## beta-Ga2O3 (space group C2/m, no. 12), tungsten incorporated on the gallium sublattice (W_Ga), octahedral Ga site, charge +3
PBEsol results
W-O bond length (2 nearest O atoms): 1.86 Å
harmonic tungsten–oxygen stretch constant for the 2 closest oxygen atoms: 18.5 eV/Å²
separation between tungsten and its 3rd closest neighbouring oxygen atom: 1.92 Å
k_stretch(W–O) for the 3rd nearest O: 12.1 eV/Å²
distance between W and its 4th closest O neighbour: 1.95 Å
k_stretch(W–O) for the 4th nearest O: 10.6 eV/Å²